First-principles data

At the SOGGA11 level, Al1 As3 B1 Ga1 in P3m1, #156 shows an atomic volume of 19.7 Å³ per atom. At the PET-MAD-S 1.6 (machine-learned potential) level, Al2 In2 P1 Sb3 in P3m1, #156 shows an atomic volume of 29.7 Å³ per atom. According to rev-vdW-DF2, 4H-tin disulfide (4 GPa) has an atomic volume of 21.0 Å³ per atom. At the AM05 level, La1 Na2 S3 Sc1 Se1 in Pm, #6 shows an atomic volume of 23.4 Å³ per atom. According to GGA-PBEsol, Hf1 Pt2 in Fmmm, #69 has an atomic volume of 16.9 Å³ per atom. According to vdW-DF-C09, Au1 Sr2 in Pnnm, #58 has an atomic volume of 39.1 Å³ per atom. According to SCAN+rVV10, AuBiS2 in R-3m has an atomic volume of 28.0 Å³ per atom. According to DFT-LDA, BaSnF₆ (barium hexafluorostannate) in Fm-3m, #225 has an atomic volume of 22.3 Å³ per atom. At the HSE06 hybrid DFT level, La2 Mg1 N1 Zn1 in P4/mmm, #123 shows an atomic volume of 22.8 Å³ per atom. According to optB86b-vdW, Be2 Cd2 S3 Se1 in Amm2, #38 (5 GPa) has an atomic volume of 18.9 Å³ per atom. At the GGA-PBEsol level, Y2Si3Al3 in Pmmm shows an atomic volume of 18.0 Å³ per atom. At the r²SCAN+rVV10 level, WMnFeAl in F-43m (-1% biaxial strain in the (001) plane) shows an atomic volume of 12.1 Å³ per atom.